Crystal	Symmetry	Case	Method	Remark	Result
rhombohedral Al7Ag2LaCa2	#166	-	optB88-vdW	doubtful: it includes the strain energy of another functional's geometry	energy of mixing from Ca3Ag2Al7 and La3Ag2Al7 in the R-3m structure -2.502 meV/atom
tetragonal NiMoTi4	#123	neutral missing molybdenum atom (v_Mo), 24-atom simulation cell	r²SCAN	-	density of states within about 0.4 eV of the Fermi level 1.230 states/eV per atom
monoclinic AlGa2In2N5	#5	-	MS1	-	calculated band gap 1.2 eV
cubic elemental silver	#225	substitutional iridium atom (Ir_Ag), 1/27 substitution	HSE	doubtful	density of states within about 0.4 eV of the Fermi level 0.215 states/eV per atom
rhombohedral In5N3P2	#160	neutral missing nitrogen atom (v_N) (site 1 of 3), pure-element reservoirs, 30-atom supercell	LDA	doubtful: it includes the strain energy of another functional's geometry	defect formation energy 2.0 eV
orthorhombic Ti3Se	#63	(010) surface plane, 4.7 Å thin film	r²SCAN+D3(BJ)-ATM	-	calculated band gap 0.0 eV
B2 AuSc	-	(110) surface plane, 14.2 Å thin film	r²SCAN+SOC	-	density of states within about 0.2 eV of the Fermi level 0.777 states/eV per atom
tetragonal RuMnScSi2	#119	-	GGA-PBEsol	-	energy of formation -0.7 eV/atom
tetragonal CuUBa2O6	#87	-	HISS	-	largest spin moment on one atom 0.776 μB
cubic NiInGe	#216	-	r²SCAN	-	density of states within about 0.2 eV of the Fermi level 0.360 states/eV per atom; mean Fermi velocity 8.726 10⁵ m/s
orthorhombic In2SeS	#44	-	HISS	-	mean electron mass 0.17 m_e
tetragonal Cd2Au4Ca	#139	substitutional platinum on the gold site (Pt_Au), 1/16 substitution	r²SCAN	-	density of states within about 0.4 eV of the Fermi level 0.281 states/eV per atom
orthorhombic YGe2NbO6	#38	(010) surface plane, 12.4 Å thin film	r²SCAN+D3(BJ)-ATM	-	electron affinity 3.1 eV
orthorhombic Mn2LaSiN	#63	(100) surface plane, 7.6 Å thin film	GGA-PBEsol	not the ground state	surface energy 2.0 J/m2
Ga2BN2As	Imm2	-	GGA-PBEsol	doubtful	hole mass (harmonic mean over directions) 0.234 m_e
tetragonal Ir4Fe3Cr	#139	(100) surface plane, 5.6 Å thin film	GGA-PBEsol	doubtful	work function 5.1 eV